Computed values

crystal & symmetry & system & method & remark & result \\
\hline
PbAl₂SnO₆ & P4/mmm, no. 123 & - & LDA & - & DOS near EF (about ±0.2 eV) 0.243 states/eV per atom \\
RhCo & R-3m, no. 166 & - & PBEsol & - & DOS near EF (about ±0.2 eV) 1.424 states/eV per atom; mean magnitude of the group velocity on the Fermi surface 3.638 10⁵ m/s; spin polarization near the Fermi level -26.40 %; maximum spin magnetic moment on a single atom 1.884 Bohr magnetons \\
CrFeCN & P3m1, no. 156 & -0.8% (0001) biaxial strain & PBEsol & - & DOS near EF (about ±0.2 eV) 0.659 states/eV per atom; mean magnitude of the group velocity on the Fermi surface 2.408 10⁵ m/s; spin polarization near the Fermi level -19.18 %; maximum spin magnetic moment on a single atom 1.230 Bohr magnetons \\
CaF2-type NiSi₂ & - & -0.75% (001) biaxial strain & PBE & - & DOS near EF (about ±0.2 eV) 0.298 states/eV per atom; mean magnitude of the group velocity on the Fermi surface 6.843 10⁵ m/s; strain energy per atom 0.497 meV per atom; mean in-plane stress σ∥ (positive = tensile) -0.790 GPa \\
Sr2TiMnO6 & P4/mmm & - & PW91 & not the ground state; doubtful & DOS near EF (about ±0.2 eV) 0.086 states/eV per atom; spin polarization near the Fermi level 81.01 % \\
SnGe₃ & R3m, no. 160 & -1% (11-20) biaxial strain & LDA & - & DOS near EF (about ±0.2 eV) 0.069 states/eV per atom \\
delta-WN & - & -1.6% axial strain in the [1-100] direction & PBEsol & - & DOS near EF (about ±0.2 eV) 0.518 states/eV per atom; mean magnitude of the group velocity on the Fermi surface 7.036 10⁵ m/s \\
HgPb & R-3m, no. 166 & - & r2SCAN+D3(BJ) & - & DOS near EF (about ±0.2 eV) 0.439 states/eV per atom; mean magnitude of the group velocity on the Fermi surface 10.37 10⁵ m/s \\